We ran scalar-relativistic r²SCAN on the B + Xe system (two neutral atoms in free space) (lowest electronic state found, positive if the Xe end is positive) and found that its electric dipole moment μ(r = 1.6 Å) is 2.75 D, its electric dipole moment μ(r = 1.8 Å) is 5.10 D, its electric dipole moment μ(r = 2 Å) is 4.32 D, its electric dipole moment μ(r = 2.2 Å) is 3.51 D, its electric dipole moment μ(r = 2.4 Å) is 2.77 D and its electric dipole moment μ(r = 2.6 Å) is 2.13 D.
We ran DFT (LDA) on polar orthorhombic ZrO2 (space group 29) with a cation-site Si fraction of 6.25% ((001) film at -2% biaxial strain, one quasi-random Zr30Si2O64 cell, single domain, axis 1 the long one and 3 along the polarization as counted from fluorite) (remark: not checked against measurements) and found that its piezoelectric constant e31 is -1.28 C m⁻², its piezoelectric constant e32 is -3.39 C m⁻², its piezoelectric constant e15 is -0.14 C m⁻² and its piezoelectric constant e24 is 1.29 C m⁻².
When gadolinium- and gallium-doped Pca2_1 ZrO2 with the two dopants on 6.25% and 6.25% of the cation sites respectively and 3.12% of the O sites vacant for charge compensation (stress-free, one quasi-random Zr28Gd2Ga2O62 cell) is calculated with DFT-r2SCAN, the tr(ε^S)/3 (static, relative) is 37.6, the static k value along the long a-axis at fixed strain is 21.0, the ε22^S (static) is 27.5 and the κ along the polar axis c (static, fixed strain) is 64.2.
When dissociative ionization of gaseous ZrCl4(CO) by electron impact to give ZrCl4 + CO⁺ + 2 e⁻ is calculated with r²SCAN-D4//ωB97X-D3(BJ) (remark: not checked against measurements), the Eth (thermochemical, 0 K) is 14.11 eV.
When the reaction SiHI* → SiH* + I* on Si-terminated hexagonal MoSi2(10-11) is calculated with harmonic transition-state theory on optB88-vdW//rev-vdW-DF2 (remark: the same calculation in rev-vdW-DF2 missed its lab check on barriers; the surface itself rearranges), the log10 k_fwd (s⁻¹) at 200 °C is 8.8, the log10 k_fwd (s⁻¹) at 300 °C is 9.4, the log10 k_fwd (s⁻¹) at 400 °C is 9.9 and the base-10 logarithm of the per-site reverse rate constant in s⁻¹ at 300 °C and unit coverages is 5.1.
When an O atom (bonded to 1 In, 1 Ga and 2 Zn; 3.92 Å from the defect) at an O vacancy holding one H (charge +1; as H on metal; the missing O was bonded to 2 In, 1 Ga and 1 Zn; nearest metals In at 2.0 Å, Zn at 2.2 Å, In at 2.8 Å, Ga at 3.3 Å and Ga at 3.5 Å) in amorphous InGaZnO4 generated with a cooling rate of 270 K/ps is calculated with HSE06 on r²SCAN geometries (remark: such values missed their lab check; a learned potential made the glass; includes a lasting rearrangement of the glass), the ¹⁷O quadrupolar coupling constant C_Q is 4.02 MHz.
When an interstitial C atom in cristobalite-like germanium diselenide in #122 is calculated with r²SCAN+rVV10, the nearest-neighbour C–Se distance, charge state +2 is 1.82 angstrom, the nearest-neighbour C–Se distance, charge state +1 is 1.76 angstrom, the nearest-neighbour C–Se distance, charge state 0 is 1.76 angstrom, the nearest-neighbour C–Se distance, charge state -1 is 1.80 angstrom and the nearest-neighbour C–Se distance, charge state -2 is 1.81 angstrom.
When a C substitutional on O paired with a Sc substitutional on Hf in monoclinic hafnium oxide in #14 (charge +3, at a 3-fold site of O, C1 symmetry, local vibrational mode: the highest of 3, mainly a stretch of O-C) is calculated with RPBE at r²SCAN's lattice (remark: its lab check passed, but had no case like this), the harmonic vibrational wavenumber is 1225 cm-1.